Calculated properties

## amorphous SiO$_2$ with 4.1 OH/nm², inhibitor layer of pivalic acid (bound by tBuCOOH + OH* → C5H9O2* + H2O), 1.45 nm² supercell
ωB97M-V//r²SCAN+rVV10 results
remark: r2SCAN+rVV10 missed its lab check on layers' densities and losses; one patch of a glass that a learned potential made; the slab has a lower form
coverage at saturation, defined by site exhaustion or by further molecules gaining over 0.7 eV less than the first: 2.8 molecules per nm²

## amorphous HfO$_2$ with 6.7 OH/nm², inhibitor layer of butylphosphonic acid (bound by BuPO3H2 + OH* → PC4H10O3* + H2O), 1.19 nm² supercell
rev-vdW-DF2//r²SCAN+rVV10 results
remark: r2SCAN+rVV10 missed its lab check on layers' densities and losses; one patch of a glass that a learned potential made; sensitive to the site; some protons have moved
coverage at saturation, defined by site exhaustion or by further molecules gaining over 1.2 eV less than the first: 4.2 molecules per nm²

## bare Ru(0001), inhibitor layer of dichlorodimethylsilane (bound by SiMe2Cl2 → SiC2H5Cl2* + ½ H2), 1.57 nm² cell
RPBE//r²SCAN+rVV10 results
remark: r2SCAN+rVV10 missed its lab check on layers' densities and losses; a denser layer of further products may form; a molecule has in effect broken
coverage at saturation, defined by site exhaustion or by further molecules gaining over 0.6 eV less than the first: 2.5 molecules per nm²

## bare Mo(110) surface, inhibitor layer of 1,2,4-triazole (bound by triazole → C2H3N3*), 1.54 nm² supercell
r²SCAN+rVV10 results
remark: this method missed its lab check on layers' densities and losses
coverage at saturation, defined by site exhaustion or by further molecules gaining over 2.0 eV less than the first: 2.6 molecules per nm²

## bare W(110) surface, inhibitor layer of benzaldehyde (bound by benzaldehyde → C7H5O* + ½ H2), 1.48 nm² supercell
optB88-vdW//r²SCAN+rVV10 results
remark: r2SCAN+rVV10 missed its lab check on layers' densities and losses
coverage at saturation, defined by site exhaustion or by further molecules gaining over 2.0 eV less than the first: 2.0 molecules per nm²

## bare Cu(111) surface, inhibitor layer of (dimethylamino)trimethylsilane (bound by SiMe3(NMe2) → SiC5H14N* + ½ H2), 1.48 nm² supercell
RPBE//r²SCAN+rVV10 results
remark: r2SCAN+rVV10 missed its lab check on layers' densities and losses; the full layer is unfavourable at 200 °C and 100 Pa; the full layer's count is a toss-up; this layer may not form
coverage at saturation, defined by site exhaustion or by further molecules gaining over 0.5 eV less than the first: 2.7 molecules per nm²